Task: estimate the RPBE + harmonic transition-state theory on rescaled r²SCAN geometries and vibrations result for migration of the oxygen interstitial in iridium monosilicide [Pnma] (in the fastest direction, along [010], under 1 bar of O2, as if the solution stayed dilute and no compound formed) (remark: not checked against measurements; one hop wasn't confirmed by a DFT saddle, so a barrier may be higher).
Answer: log10 permeability in atoms/(m·s) at 100 °C 6.5, log10 permeability in atoms/(m·s) at 400 °C 11.3 and log10 permeability in atoms/(m·s) at 800 °C 13.5

Task: estimate the PBEsol result for N-doped monoclinic ZrO2 (P21/c) with N on 6.25% of anion sites and charge-compensating vacancies on 3.12% of O sites (stress-free, Zr32O58N4 cell).
Answer: mean static relative permittivity at constant strain 20.6, lowest principal static dielectric constant at constant strain 18.0, second-largest principal static permittivity at constant strain 21.3 and highest principal static k value at fixed strain 22.4

Q: What does ωB97M-V//ωB97X-D3(BJ) give for the gas-phase dissociative ionization e⁻ + InMe3(PH3) → InMe2(PH3) + CH3⁺ + 2 e⁻ (remark: not checked against measurements)?
A: The thermochemical threshold E_th(0 K) is 12.54 eV.

Q: What does PBEsol give for polar orthorhombic (Pca21) ZrO2 with La on 6.25% of the cation sites and Nb on 6.25% of the cation sites (stress-free, one quasi-random Zr28La2Nb2O64 cell) (remark: not checked against measurements)?
A: The orientationally averaged ε_∞ is 5.60.

Task: estimate the rev-vdW-DF2 result for decomposition of adsorbed SiBrCH3 to adsorbed CH3 and adsorbed SiBr on the Mo(110) surface (remark: a reactant or product has no intact minimum).
Answer: d_TS(C-Si), breaking bond 2.21 angstrom, ν‡ (magnitude of the imaginary frequency, fixed slab) 281 cm-1 and q_Bader(ads) at the TS -0.53 e

Task: estimate the a collision-limit estimate on CCSD(T)//PBE0-D3(BJ) result for the gas-phase reaction SiH3(iPr-amd) → SiH3 + iPr-amd (iPr-amd: N,N'-diisopropylacetamidinato) (remark: not checked against measurements).
Answer: upper-bound log10 k(p→∞) at 200 °C, with k in s⁻¹ -22.2, upper-bound log10 k(p→∞) at 300 °C, with k in s⁻¹ -14.9 and upper-bound log10 k(p→∞) at 400 °C, with k in s⁻¹ -9.8

Q: What does r2SCAN give for AuCd3 [P63cm] (r2SCAN structure)?
A: The ⟨v_F⟩ is 12.4 ×10⁵ m/s.

Task: estimate the PBEsol result for AlAs [F-43m] (in tension along [110], other stresses relaxed).
Answer: true stress in tension at 15% strain 11.0 GPa, true stress in tension at 17.5% strain 12.0 GPa, true stress in tension at 20% strain 12.3 GPa, true stress in tension at 22.5% strain 12.2 GPa and true stress in tension at 25% strain 10.1 GPa

Task: estimate the rev-vdW-DF2 result for the CH2CH* → C2H2* + H* step on the Si-terminated RhSi(011) slab (MnP prototype, axes b < a < c) (remark: not checked against measurements).
Answer: surface reaction energy ΔE, each adsorbate in its own cell 0.05 eV

Q: What does rev-vdW-DF2 give for substitutional Cl at a site 2.1 Å below the Cu(111) surface?
A: The h_Cl above the clean-surface top atomic plane is -2.08 angstrom, the Δr(Cl) relative to the lattice site is 0.02 angstrom, the nearest-neighbor Cl–Cu distance is 2.59 angstrom, the Bader charge on Cl is -0.55 e and the largest host-lattice atomic displacement u_max is 0.21 angstrom.

Q: What does HSE06 on r²SCAN geometries give for an O atom (bonded to 4 In; 3.99 Å from the defect) at interstitial H (charge -1; as a hydroxyl; nearest metals In at 2.5 Å, Ga at 2.5 Å, In at 2.6 Å, In at 2.6 Å and In at 2.9 Å) in amorphous In-Ga oxide (In:Ga = 2:1) (remark: such values missed their lab check; a learned potential made the glass; it may ionize in a larger cell; metals trap two of the electrons, and in HSE06 such forms are almost never as stable as charge +1; includes a lasting rearrangement of the glass)?
A: The C_Q (e²qQ/h) of ¹⁷O is 1.56 MHz.

Q: What does scalar-relativistic Hartree-Fock give for an isolated neutral Cu–Ga atom pair (lowest electronic state found, head-on collision, by centre-of-mass energy) (remark: not checked against measurements)?
A: The internuclear separation at closest approach for E = 1 eV is 1.987 angstrom, the internuclear separation at closest approach for E = 3 eV is 1.762 angstrom, the internuclear separation at closest approach for E = 10 eV is 1.491 angstrom, the internuclear separation at closest approach for E = 30 eV is 1.247 angstrom, the internuclear separation at closest approach for E = 100 eV is 0.998 angstrom and the internuclear separation at closest approach for E = 300 eV is 0.778 angstrom.

Q: What does PBEsol (partly with r²SCAN force constants) + T-matrix and Boltzmann transport give for a substitutional silicon impurity at the phosphorus site in B3 aluminium phosphide (charge -1, no free-carrier scattering, 1e20 defects/cm³) (remark: the same calculation in r2SCAN missed its lab check on dopants that give free carriers; the defect's scattering is probably a little low; the change in the bonds probably reaches beyond the atoms calculated)?
A: The reduction in lattice thermal conductivity at 300 K is 13 % and the defect-induced thermal resistivity at 300 K is 1.8 m K/kW.

Task: estimate the CCSD(T)//ωB97X-D3(BJ) result for NbOBr2⁺ formation from gas-phase NbOBr3 (e⁻ + NbOBr3 → NbOBr2⁺ + Br + 2e⁻) (remark: not checked against measurements; some of this molecule's thresholds have a large triples correction).
Answer: thermochemical threshold E_th(0 K) 12.26 eV

Task: estimate the DD-RSH-CAM result for Pd on Y's site in cubic Y2O3 [Ia-3] (on the 8a site with 6 O neighbours at a mean 2.28 Å).
Answer: distance between Pd and its nearest neighbor O in the -2 charge state 2.43 angstrom, off-centre displacement of the Pd atom at charge -2 0.00 angstrom, distance between Pd and its nearest neighbor O in the -3 charge state 2.10 angstrom and off-centre displacement of the Pd atom at charge -3 1.29 angstrom

Task: estimate the B2GP-PLYP-D3(BJ)//ωB97X-D3(BJ) result for the gas-phase dissociation POI → PI + O (remark: not checked against measurements).
Answer: D_0 6.21 eV